DFT results

When Au₂Sc₄O in I4/mmm is calculated with DFT (r2SCAN), the reflectance at 450 nm is 49 %, the reflectance at 550 nm is 48 %, the reflectance at 633 nm is 42 % and the reflectance at 650 nm is 43 %. We ran r²SCAN+rVV10 on ordered LaSe₀.₅S₀.₅ in Pmmn and found that its unscreened Drude plasma frequency ħω_p is 5.01 eV, its minimum Drude plasma frequency over polarization directions is 4.45 eV, its lowest volume plasmon energy Ep is 11.68 eV, its LSPR quality factor −ε′/ε″ (λ = 633 nm) is 1.1, its absorptance averaged over the solar spectrum in the opaque limit is 40 % and its fraction of daylight transmitted by a 10-nm-thick film is 75 %. When Pd₆Sr₂Sb in C2/m is calculated with DFT (r2SCAN), the ρλ product along the least favorable axis is 23.0 ×10⁻¹⁶ Ω m². When NiMg₂Sc in Cmcm is calculated with DFT (r2SCAN), the shortest Sc–Ni bond length is 2.53 Å and the shortest Mg–Ni bond length is 2.63 Å. We ran DFT (r2SCAN) on Mn3Al5 in I4/mmm and found that its partial DOS of Mn 3d states at EF per eV and Mn atom is 0.43 and its partial DOS of Al 3p states at EF per eV and Al atom is 0.11. We ran DFT (r2SCAN) on Mo3Co3N in Fd-3m and found that its magnetic moment on the molybdenum atom is 0.14 μB. We ran r²SCAN+U shifted to the HSE06 gap on VTi₂Na₃O₆ in P1̄ and found that its refractive index n (λ → ∞) is 2.23, its high-frequency dielectric constant is 4.95, its n(589 nm) is 2.79, its long-wavelength refractive-index anisotropy is 0.488, its Δn(589 nm) is 1.520 and its energy at which direct absorption first reaches 1 per micrometre is 1.81 eV. When PdNi₂V in I4/mmm is calculated with DFT (r2SCAN), the ΔEf is -0.2 eV per atom. We ran DFT (r2SCAN) on SnAg₃F₇ in Cm and found that its average atomic basin volume of silver from Bader analysis is 19.0 Å^3, its average atomic basin volume of tin from Bader analysis is 9.0 Å^3 and its average atomic basin volume of fluorine from Bader analysis is 13.0 Å^3. When Rh₂Ni₈Ge in C2/m is calculated with DFT (r2SCAN), the n(Ge 4p) per atom summed over filled states is 3.2 and the centre of gravity of the occupied Ge 4p states with respect to the Fermi energy is -4.98 eV. We ran DFT (r2SCAN) on ZrSc₂ in R32 and found that its plasma energy ħω_p is 2.31 eV, its r.m.s. Fermi speed is 2.06 ×10⁵ m/s, its product of electrical resistivity ρ and carrier mean free path λ is 20.9 ×10⁻¹⁶ Ω m², its smallest intraband plasma frequency is 2.17 eV, its highest plasma frequency ωp in any direction is 2.58 eV and its ρλ product along the best axis is 18.5 ×10⁻¹⁶ Ω m². We ran DFT (r2SCAN) on Zn₂Pt₉Mo in P4/mmm and found that its ρλ product along the least favorable axis is 24.9 ×10⁻¹⁶ Ω m² and its spin polarisation of the current is 5 %.